Computed values

[PET-MAD-S 1.6 (machine-learned potential)] rhombohedral ordered ZnS0.6Se0.4 (No. 166) (remark: without LO-TO splitting): top optical phonon = 292 cm-1
[SevenNet-0 (machine-learned potential)] tetragonal Ba3ZnN2O (No. 123) (remark: without LO-TO splitting): top optical phonon = 589 cm-1
[r2SCAN] tetragonal NaLiRaSnSe4 (No. 82), +1.2% [001] uniaxial strain: lattice constant a = 7.370 Å, lattice constant c = 8.745 Å, density = 4.827 g/cm³, mean distance to the nearest neighbour = 2.708 Å, shortest distance from Sn to its first shell of neighbours = 2.536 Å, longest distance from Sn to its first shell of neighbours = 2.536 Å
[PET-MAD-S 1.6 (machine-learned potential)] tetragonal Ti8Pd (No. 139): energy of formation = -0.1 eV/atom
[HSE12s] tetragonal ZrZnAg2 (No. 119): density of states within about 0.2 eV of the Fermi level = 0.331 states/eV per atom, mean Fermi velocity = 5.524 10⁵ m/s
[HSE06] cadmoselite (CdSe), under biaxial strain of +0.8% in the (11-20) plane: calculated smallest direct gap = 1.493 eV; vs experiment: unstrained CdSe (P63mc): band gap = 1.7 eV (300 K)
[PBE0] monoclinic FePTe (No. 14): volume = 16 Å³/atom
[r2SCAN] cubic ScCuNiSn (No. 216): phonon-limited resistivity at 300 K = 27 μΩ cm
[HSEsol] Cu3Au-type Mn3Ge: net moment = 3.2 μB/atom; vs experiment: Mn3Ge (D0_22, I4/mmm): saturation moment per atom = 0.23 μB (298 K, composition Mn3.4Ge)
[r2SCAN] CdZrZnSn (Pmmm): density = 8.117 g/cm³, mean distance to the nearest neighbour = 3.000 Å, lattice constant a = 4.215 Å, lattice constant b = 4.272 Å, lattice constant c = 4.406 Å, mean distance from the Cd site to its 12 nearest neighbours = 3.039 Å
[HSE06] YScAs2O8 (I-4m2): lattice constant a = 6.920 Å, lattice constant c = 6.179 Å, density = 4.621 g/cm³, mean distance to the nearest neighbour = 1.774 Å, mean distance from As to its 4 nearest neighbours = 1.681 Å
[PBEsol] monoclinic RbBe2F5 (No. 5), [001], [010] shear strain component = +4.5%: calculated smallest direct gap = 7.244 eV